Relaxed structures from a DFT study of Ir on Sc's site in ScAl7N8 (Cm)

They can include metastable forms and reference structures, such as a clean host or a free molecule. Learned potentials proposed many of the starting structures, and made any amorphous part.

A periodic cell (Al28IrN32Sc3), relaxed in DD-RSH-CAM with forces of up to 0.25 eV/Å left:
64
Lattice="-5.0116 6.3218 5.4805 5.0116 6.3218 -5.4805 -5.0257 6.3218 -5.484" pbc="T T T"
Al 0.047 11.085 -8.165
N -0.628 9.498 -7.411
Al -2.513 9.489 -7.323
Al -2.444 12.643 -7.289
N -0.529 12.643 -7.242
Al 0.034 6.321 -5.462
Sc -0.005 9.449 -5.483
N 2.078 9.449 -5.469
N -3.037 9.471 -5.468
Sc -5.028 12.643 -5.462
N -2.962 12.643 -5.466
N -3.036 15.816 -5.468
Al -4.976 15.874 -5.45
Al -4.976 9.413 -5.45
N -0.624 7.786 -4.497
Al -2.529 7.868 -4.534
Al 2.587 7.894 -4.512
N -5.593 10.932 -4.509
Al -2.466 11.065 -4.544
N -0.578 11.118 -4.511
Al -2.466 14.222 -4.544
N -5.593 14.354 -4.508
N -5.556 7.898 -4.418
N -5.556 17.388 -4.418
Al 0.064 11.047 -2.759
N -3.064 4.732 -2.696
Al 0.015 4.77 -2.73
N 1.93 4.763 -2.719
Al -4.965 7.88 -2.685
N -3.064 7.911 -2.696
Al 0.015 7.873 -2.73
N 1.93 7.88 -2.72
Al -5.003 11.023 -2.743
N -3.092 11.04 -2.736
N -3.092 14.246 -2.736
Al -5.003 14.264 -2.743
N -0.63 12.643 -2.132
N -0.614 6.321 -1.908
N -5.64 9.467 -1.931
Al -2.535 12.643 -1.9
Al -2.429 3.153 -1.819
N -0.518 3.158 -1.824
Al -2.494 6.322 -1.821
Al -7.525 9.476 -1.842
Al -2.428 9.489 -1.819
N -0.518 9.485 -1.824
Al -7.498 12.643 -1.832
N -5.56 12.643 -1.829
Ir -0.159 12.643 -0.223
N -3.011 6.322 0.035
Sc -5.016 9.516 -0.003
N -2.934 9.515 0.012
N -8.105 12.643 -0.023
N -2.983 12.643 -0.011
Al -4.977 6.322 0.065
Al -2.446 4.707 0.938
Al -2.445 7.936 0.938
Al -7.541 11.097 0.947
N -5.589 7.847 0.969
Al -2.424 11.07 0.969
N -5.636 11.179 0.984
N -3.053 4.741 2.742
Al -4.947 7.918 2.721
N -3.053 7.902 2.743

A periodic cell (Al28IrN32Sc3), relaxed in DD-RSH-CAM with forces of up to 0.18 eV/Å left:
64
Lattice="-5.0116 6.3218 5.4805 5.0116 6.3218 -5.4805 -5.0257 6.3218 -5.484" pbc="T T T"
Al 0.04 11.062 -8.19
N -0.628 9.489 -7.408
Al -2.511 9.487 -7.324
Al -2.448 12.643 -7.303
N -0.532 12.643 -7.279
Al 0.026 6.322 -5.459
N 2.032 6.321 -5.472
Al -4.977 9.46 -5.46
N -3.035 9.485 -5.468
Sc -0.009 9.466 -5.478
N 2.065 9.466 -5.474
Sc -5.025 12.643 -5.478
N -2.956 12.643 -5.476
Al -4.977 15.827 -5.46
N -3.035 15.802 -5.468
N -0.62 7.796 -4.505
Al -2.519 7.883 -4.539
Al 2.58 7.914 -4.522
N -5.598 10.962 -4.505
Al -2.462 11.074 -4.539
N -0.578 11.137 -4.498
Al -2.462 14.212 -4.539
N -5.597 14.325 -4.504
N -5.58 8.004 -4.445
N -5.579 17.282 -4.445
N -3.071 4.725 -2.711
Al 0.015 4.768 -2.741
N 1.93 4.756 -2.725
Al -4.972 7.902 -2.709
N -3.071 7.917 -2.711
Al 0.015 7.875 -2.741
N 1.93 7.887 -2.725
Al -4.997 11.031 -2.742
N -3.084 11.051 -2.728
Al 0.056 11.058 -2.738
N -3.084 14.235 -2.728
Al -4.997 14.255 -2.741
N -0.617 12.643 -2.036
N -0.621 6.322 -1.925
N -5.639 9.476 -1.928
Al -2.518 12.643 -1.866
Al -2.432 3.155 -1.82
N -0.52 3.164 -1.827
Al -2.504 6.321 -1.839
Al -7.523 9.478 -1.843
Al -2.432 9.488 -1.82
N -0.521 9.479 -1.827
Al -7.488 12.643 -1.832
N -5.554 12.643 -1.824
Ir -0.086 12.643 -0.107
Al -4.982 6.321 0.043
N -3.02 6.322 0.02
Sc -5.021 9.499 0.002
N -2.946 9.499 0.006
N -8.077 12.643 -0.016
Al -2.452 4.718 0.936
Al -2.452 7.925 0.936
Al -7.53 11.082 0.941
N -5.59 7.828 0.983
Al -2.432 11.051 0.959
N -5.631 11.169 0.975
N -3.057 4.745 2.747
Al -4.955 7.906 2.743
N -3.057 7.898 2.747

A periodic cell (Al28IrN32Sc3, charge -2), relaxed in DD-RSH-CAM:
64
Lattice="-5.0116 6.3218 5.4805 5.0116 6.3218 -5.4805 -5.0257 6.3218 -5.484" pbc="T T T"
Al -0.005 11.062 -8.247
N -0.634 9.485 -7.402
Al -2.511 9.5 -7.337
Al -2.444 12.644 -7.292
N -0.537 12.635 -7.258
Al -2.529 15.798 -7.308
N 1.892 6.316 -5.456
Al -4.97 9.35 -5.505
N 2.073 9.443 -5.467
N -3.017 9.503 -5.468
Sc 0.001 9.464 -5.486
Sc -5.029 12.609 -5.475
N -2.957 12.646 -5.461
N -3.047 15.807 -5.452
Al -0.042 6.331 -5.445
N -2.937 6.372 -5.387
Al -5.011 15.862 -5.44
N -0.605 7.831 -4.473
Al -2.501 7.911 -4.506
Al 2.607 7.858 -4.542
N -5.608 10.921 -4.52
Al -2.468 11.075 -4.522
N -0.577 11.12 -4.503
Al -2.463 14.213 -4.51
N -5.598 14.295 -4.528
N -5.628 17.263 -4.463
N -5.536 7.935 -4.429
N -3.107 4.73 -2.693
Al 0.008 4.787 -2.747
N 1.921 4.778 -2.722
Al -4.979 7.887 -2.702
N -3.079 7.918 -2.682
Al 0.022 7.88 -2.727
N 1.937 7.881 -2.72
Al -5.052 11.014 -2.745
N -3.152 11.019 -2.732
Al 0.017 11.037 -2.716
Al -5.044 14.244 -2.748
N -3.133 14.24 -2.719
N -0.815 12.569 -2.163
N -0.56 3.233 -1.855
N -0.633 6.334 -1.919
N -5.666 9.458 -1.909
Al -2.453 3.16 -1.824
Al -2.518 6.316 -1.828
Al -2.458 9.488 -1.812
N -0.542 9.458 -1.821
N -5.595 12.637 -1.828
Al -2.62 12.617 -1.83
Al -7.577 12.685 -1.768
N -3.029 6.31 0.031
Sc -5.043 9.501 0.028
N -2.976 9.495 -0.006
Al -4.994 6.325 0.069
Al -2.452 4.698 0.95
Al -2.453 7.935 0.928
Al -2.414 11.076 0.928
N -5.587 7.834 1.009
Al -7.56 11.107 0.965
N -5.657 11.171 0.992
N -3.035 7.933 2.708
N -3.08 4.741 2.759
Al -4.965 7.877 2.866
Ir -4.941 6.625 5.004

A periodic cell (Al28IrN32Sc3, charge -2), relaxed in DD-RSH-CAM with forces of up to 0.15 eV/Å left:
64
Lattice="-5.0116 6.3218 5.4805 5.0116 6.3218 -5.4805 -5.0257 6.3218 -5.484" pbc="T T T"
Al -0.004 11.063 -8.246
N -0.637 9.485 -7.403
Al -2.514 9.499 -7.337
Al -2.447 12.647 -7.292
N -0.54 12.637 -7.262
Al -2.533 15.801 -7.308
N 1.889 6.318 -5.459
Al -4.978 9.35 -5.499
N -3.023 9.501 -5.469
Sc -0.005 9.467 -5.487
N 2.062 9.453 -5.472
Sc -5.029 12.613 -5.476
N -2.958 12.645 -5.461
N -3.046 15.803 -5.451
N -2.879 6.349 -5.406
Al -0.044 6.325 -5.447
Al -5.01 15.865 -5.441
N -0.6 7.83 -4.474
Al -2.497 7.904 -4.52
Al 2.579 7.868 -4.54
N -5.609 10.927 -4.522
Al -2.472 11.072 -4.525
N -0.583 11.123 -4.505
Al -2.461 14.21 -4.509
N -5.6 14.299 -4.53
N -5.63 17.265 -4.46
N -5.589 7.963 -4.42
Al -5.04 14.248 -2.751
N -3.106 4.73 -2.7
Al 0.011 4.78 -2.741
N 1.923 4.778 -2.72
Al -4.992 7.893 -2.707
N -3.088 7.916 -2.696
Al 0.016 7.881 -2.724
N 1.927 7.884 -2.712
Al -5.048 11.014 -2.748
N -3.15 11.023 -2.734
Al 0.012 11.048 -2.717
N -3.132 14.245 -2.719
N -0.808 12.575 -2.145
N -0.638 6.331 -1.92
N -5.668 9.464 -1.906
Al -2.454 3.163 -1.824
N -0.561 3.224 -1.85
Al -2.523 6.317 -1.833
Al -2.461 9.487 -1.819
N -0.546 9.462 -1.822
N -5.584 12.638 -1.836
Al -2.611 12.622 -1.832
Al -7.551 12.68 -1.783
N -3.032 6.312 0.027
Sc -5.036 9.493 0.029
N -2.971 9.494 -0.01
Al -4.996 6.326 0.068
Al -2.455 4.701 0.947
Al -2.454 7.934 0.927
Al -2.417 11.078 0.927
N -5.586 7.83 1.017
Al -7.538 11.093 0.963
N -5.639 11.16 0.996
N -3.036 7.927 2.71
N -3.085 4.745 2.756
Al -4.963 7.866 2.878
Ir -4.911 6.596 5.068
